{"formula": "Y5Zn2Bi", "sg": "No. 140", "case": "V_Zn[0] center, cell size N_atoms = 32", "xc": "HISS", "near-Fermi-level density of states (DOS, window half-width ≈ 0.4 eV) [states/eV per atom]": 0.599}